DFT results

* Lu₂Pt₂In [P4/mbm], on the lattice of Y2Pt2In: DFT (PBEsol) average nearest-neighbour interatomic distance 2.876 Å, Lu-site bond length averaged over the 6 nearest neighbours 2.902 Å
* Sb2AsS2 [C2/m], +2.25% biaxial strain in the (001) plane, other dimensions held: HSE06+D3 average nearest-neighbour interatomic distance 2.448 Å, shortest S nearest-neighbour distance 2.422 Å, maximum distance from S to its first-shell neighbors 2.715 Å